When the (010) facet of Al7 Ga2 W2 (C2/m, monoclinic) (12.2 Å film) is calculated with rMS-RPBEl, the work function is 3.91 eV.
When the (100) facet of Ag3 Si1 Te4 (I-42m, tetragonal) (15.4 Å film) is calculated with r2SCAN+D3(BJ)-ATM, the work function is 4.50 eV.
When the (101) facet of Z phase (NbCrN) (5.5 Å film) is calculated with HISS, the work function is 4.11 eV.
When the (001) surface of WPt8 (I4/mmm) (3.9 Å film) is calculated with optPBE-vdW, the work function is 5.76 eV.
We ran LDA on the (10-10) facet of ReB2-type WB2 (P63/mmc, hexagonal) (5.0 Å film) and found that its work function is 4.87 eV.
When the (010) facet of C6 Hf5 Sc1 (C2/m, monoclinic) (14.7 Å film) is calculated with PBEsol, the work function is 3.83 eV.
When a (010) thin film of Si1 Y3 (about 14 Å thick, with Sc for the outermost Y) is calculated with HSE06, the work function is 3.27 eV.
When a 2D sheet of S3 Sn1 Te1 Zr1 is calculated with r2SCAN (remark: doubtful), the work function is 5.70 eV.
We ran LDA on a sheet of Nb3Te2 (I4/mmm) (2 layers) and found that its work function is 4.03 eV.
When the (11-20) facet of La1 Mg2 Sn2 Zn2 (R-3m, rhombohedral) (9.4 Å film) is calculated with PBEsol, the work function is 3.89 eV.
We ran HISS+SOC on the (100) surface of La2ScGe2 (P4/mbm) (7.5 Å film) and found that its work function is 2.46 eV.
When the (110) facet of Al5 Cu4 Rh1 (P4/m, tetragonal) (13.9 Å film) is calculated with HSE06, the work function is 4.18 eV.